At the r2SCAN+rVV10 level, the HgCdTeS(0001) surface (R3m) (Te termination above Hg) shows a vacuum work function of 5.75 eV.

At the DFT-r2SCAN level, the clathrate-I Ba4Cu3Ge20(1 0 0) surface (a half layer of Ge termination above Ba3Cu2Ge4) shows a vacuum work function of 3.84 eV.

At the DFT-r2SCAN level, the Sc3ZrSn2C2(10-11) surface (P3m1) (Sc termination above C) shows a vacuum work function of 2.79 eV.

According to DFT-r2SCAN, the Fe3AlC(11-20) surface (R-3m) (FeAlC termination above 2 Fe) has a vacuum work function of 4.44 eV.

At the DFT-r2SCAN level, the YCoGe(1 0 0) surface (Pnma) (Ge termination above Co) shows a vacuum work function of 4.53 eV.

At the DFT-r2SCAN level, the ZrOsAs(0001) surface (P-62m) (Os3As2 termination above Zr3As) shows a vacuum work function of 5.03 eV.

At the DFT-r2SCAN level, the Sr5Ge3(1 1 2) surface (I4/mcm) (a half layer of Sr termination above Sr) shows a vacuum work function of 2.14 eV.

According to DFT-r2SCAN, the ZrNi4As2(1 1 0) surface (P4_2/mnm) (Zr2As2 termination above 2 Ni) has a vacuum work function of 3.82 eV.

According to DFT-r2SCAN, the (11-21) surface of beta-V2N (P-31m) (ending in half a plane of N over 3 V) has a vacuum work function of 4.33 eV.

At the DFT-r2SCAN level, the tin triphosphide(01-12) surface (R-3m) (a half layer of Sn termination above P) shows a vacuum work function of 4.25 eV.

At the DFT-r2SCAN level, the Hf2CuGe4(0 1 0) surface (Cmcm) (Ge termination above Hf) shows a vacuum work function of 4.29 eV.

According to DFT-r2SCAN, the MgPt7Ge2(0 0 1) surface (I4/mmm) (a half layer of Ge termination above 2 Pt) has a vacuum work function of 5.10 eV.

At the DFT-r2SCAN level, the Ba3Au2(10-10) surface (R-3) (Ba2Au termination above Au) shows a vacuum work function of 2.46 eV.

According to DFT-r2SCAN, the Cu2CdSnSe3S(1 1 0) surface (Cm) (a half layer of Se termination above Cu) has a vacuum work function of 5.49 eV.

At the DFT-r2SCAN level, the (20-1) surface of Mn3Au11 (C2/m) (ending in half a plane of Au over Au, Au, Au and Mn) shows a vacuum work function of 4.68 eV.

According to DFT-r2SCAN, the Sc7C5(0 0 1) surface (C2/m) (Sc termination above C) has a vacuum work function of 3.22 eV.